DFT results

1. otherwise bare Ge(001)-(2×1), reaction SiH3* → SiH2* + H* (decomposition of an adsorbed fragment; the group's H moves to a surface Ge atom that is bonded to its site, and its Si atom bonds to a surface Ge atom that is bonded to its site) at neighbouring atoms of two dimers in one row (Ge-SiH3 and Ge-H), 2.56 nm² cell: transition-state theory on r2SCAN+rVV10 (remark: this method missed its lab check on barriers; a state with two lone dangling bonds may have a lower, spin-polarized form) log₁₀ of the first-order rate constant for barrier crossing at 300 °C, in s⁻¹ 7.2, log₁₀ of the first-order rate constant for barrier crossing at 400 °C, in s⁻¹ 7.9, log₁₀ of the first-order rate constant for barrier crossing at 500 °C, in s⁻¹ 8.4